Calculated properties

BiCl₃, 2D form by DFT (PBE) → E_vac − E_VBM 7.39 eV
HfSSe, sheet by DFT (r2SCAN) (remark: doubtful) → E_vac − E_VBM 6.15 eV
TiHf₂Se₆, 2D form, uniaxial Δa/a0 = -1%, with a the shortest lattice vector by DFT (r2SCAN) → E_vac − E_VBM 5.66 eV
ZrTiSnS6, sheet, on the lattice of ZrTiSnSe6 by DFT (PBEsol) → E_vac − E_VBM 6.60 eV